First-principles data

Formula  Symmetry  Case  Method  Result  observed
Ba$_2$TiNbO$_6$  P4/mmm, tetragonal  -  DFT-PBEsol  crystal density 6.512 g cm⁻³; average nearest-neighbor distance ⟨d$_{NN}$⟩ 2.165 Å; unit-cell edge length a 4.025 Å; c-axis lattice parameter 8.050 Å; average Ba-site bond length (12 nearest neighbors) 2.847 Å  -
MgIn2GeO6  P4/mmm  -  DFT-PBEsol  crystal density 6.481 g cm⁻³; average nearest-neighbor distance ⟨d$_{NN}$⟩ 1.982 Å; unit-cell edge length a 3.772 Å; c-axis lattice parameter 7.609 Å; average In-site bond length (12 nearest neighbors) 2.689 Å  -
KNaCoF$_4$  Fmm2, orthorhombic  -  DFT-PBE  crystal density 3.131 g cm⁻³; average nearest-neighbor distance ⟨d$_{NN}$⟩ 2.141 Å; unit-cell edge length a 5.794 Å; unit-cell parameter b 5.796 Å; c-axis lattice parameter 12.45 Å; average Co-site bond length (6 nearest neighbors) 2.036 Å  -
1T-HfSe$_2$  P-3m1, trigonal  -  PBE+D3(BJ)  crystal density 7.696 g cm⁻³; average nearest-neighbor distance ⟨d$_{NN}$⟩ 2.666 Å; unit-cell edge length a 3.713 Å; c-axis lattice parameter 6.081 Å; average Hf-site bond length (6 nearest neighbors) 2.666 Å  density 7.46 g/cm³, a = 3.748 Å (CdI2 type)
Y$_2$Al$_3$BN$_6$  P3m1, trigonal  -  DFT-PBE  crystal density 3.974 g cm⁻³; average nearest-neighbor distance ⟨d$_{NN}$⟩ 1.869 Å; unit-cell edge length a 3.279 Å; c-axis lattice parameter 15.87 Å; average Y-site bond length (4 nearest neighbors) 2.174 Å  -
Ag$_6$AlAs  Pmm2, orthorhombic  -  DFT-PBE  crystal density 8.772 g cm⁻³; average nearest-neighbor distance ⟨d$_{NN}$⟩ 2.870 Å; unit-cell edge length a 4.701 Å; unit-cell parameter b 5.942 Å; c-axis lattice parameter 5.077 Å; average As-site bond length (12 nearest neighbors) 2.938 Å  -
TiSeTe  P-3m1, trigonal  -  PBE+D3(BJ)  crystal density 5.958 g cm⁻³; average nearest-neighbor distance ⟨d$_{NN}$⟩ 2.624 Å; unit-cell edge length a 3.567 Å; c-axis lattice parameter 12.87 Å; average Ti-site bond length (6 nearest neighbors) 2.667 Å  TiSeTe (CdI2 type, P-3m1): density 5.79 g/cm³ (X-ray diffraction)
Al2Mo  P-3m1  -  DFT-PBEsol  crystal density 5.583 g cm⁻³; average nearest-neighbor distance ⟨d$_{NN}$⟩ 2.597 Å; unit-cell edge length a 4.375 Å; c-axis lattice parameter 2.690 Å; average Al-site bond length (8 nearest neighbors) 2.673 Å  -
CuGaSi  P4/nmm, tetragonal  -  DFT-PBE  crystal density 5.481 g cm⁻³; average nearest-neighbor distance ⟨d$_{NN}$⟩ 2.495 Å  -
Ga3Al4P4As3  R3m  -  DFT-PBE  crystal density 3.589 g cm⁻³; average nearest-neighbor distance ⟨d$_{NN}$⟩ 2.406 Å; unit-cell edge length a 3.962 Å; c-axis lattice parameter 67.98 Å; average Ga-site bond length (4 nearest neighbors) 2.428 Å  -
NaLiFe2O4  P2/m  -  DFT-PBE  crystal density 4.463 g cm⁻³; average nearest-neighbor distance ⟨d$_{NN}$⟩ 2.038 Å; unit-cell edge length a 5.090 Å; unit-cell parameter b 2.957 Å; c-axis lattice parameter 5.359 Å; ∠(a, c) of the conventional cell 108.5 deg  -
LuTaO$_4$  Immm, orthorhombic  -  DFT-r2SCAN  crystal density 9.031 g cm⁻³; average nearest-neighbor distance ⟨d$_{NN}$⟩ 2.001 Å; unit-cell edge length a 6.867 Å; unit-cell parameter b 6.919 Å; c-axis lattice parameter 13.00 Å  LuTaO4 (phase not stated): density 9.75 g/cm³
PbSiCSn  P3m1  -  DFT-PBE  crystal density 7.577 g cm⁻³; average nearest-neighbor distance ⟨d$_{NN}$⟩ 2.408 Å; unit-cell edge length a 3.205 Å; c-axis lattice parameter 18.03 Å; average distance from the Pb site to the atoms in its nearest-neighbour shell 3.365 Å  -
BaCaYAsO$_6$  F-43m, cubic  -  DFT-PBE  crystal density 5.343 g cm⁻³; average nearest-neighbor distance ⟨d$_{NN}$⟩ 2.108 Å; unit-cell edge length a 8.161 Å; average As-site bond length (6 nearest neighbors) 1.870 Å  -
Ba$_2$SnPbO$_6$  P4/mmm, tetragonal  -  DFT-PBEsol  crystal density 7.724 g cm⁻³; average nearest-neighbor distance ⟨d$_{NN}$⟩ 2.254 Å; unit-cell edge length a 4.213 Å; c-axis lattice parameter 8.436 Å; average Sn-site bond length (4 nearest neighbors) 2.073 Å  -
zinc-blende CdSe  F-43m  -1.5% uniaxial strain along [001]  DFT-PBE  crystal density 5.344 g cm⁻³; average nearest-neighbor distance ⟨d$_{NN}$⟩ 2.683 Å; shortest Cd–X distance (X in the first shell) 2.683 Å; maximum distance from Cd to its first-shell neighbors 2.683 Å; mean strain normal to the load axis 0.617 %  unstrained CdSe (sphalerite, F-43m): density 5.674 g/cm³